| Compound | Symmetry | Method | Re εr at 633 nm wavelength | Im(ε) at 633 nm |
|---|---|---|---|---|
| ErAsSe | #62 | r²SCAN | 1.5 | 16 |
| AgNi2Ca2 | #71 | r²SCAN | -1.1 | 15 |
| Ag4Sr3Ge4 | #71 | r²SCAN | 0.08 | 9.0 |
| CuNi2Ge4 | #166 | r²SCAN | -4.8 | 19 |
| CrInSe2 | #160 | r²SCAN | 13 | 11 |
| Cr2VGe | #131 | r²SCAN | 2.6 | 27 |
| Cu12Sr | #139 | r²SCAN | -10 | 11 |
| USbTe | P4/nmm | r2SCAN+rVV10 | 5.7 | 5.5 |
| MoMgSc2 | #47 | r²SCAN | 1.7 | 16 |
| Zn3Y3Si2 | #63 | r²SCAN | 1.2 | 19 |
| Pd4SrAs2 | #65 | r²SCAN | -1.1 | 13 |
| Ca2Pt3Zn | R-3m | r²SCAN | -0.16 | 17 |